DFT results

PdZn<sub>2</sub>F<sub>6</sub> (P-31m), neutral Pd self-interstitial (Pd<sub>i</sub>), 27-atom cell, from the pure elements | DFT (PBEsol) (remark: doubtful: a missing or small moment may come from starting with too little spin, or none) | defect formation energy 1.89 eV
MgLaNi<sub>2</sub>Ga<sub>2</sub> (P-3m1), neutral Mg monovacancy (V<sub>Mg</sub>), 24-atom cell, from the pure elements | optPBE-vdW (remark: doubtful: it includes the strain energy of another functional's geometry) | defect formation energy 1.64 eV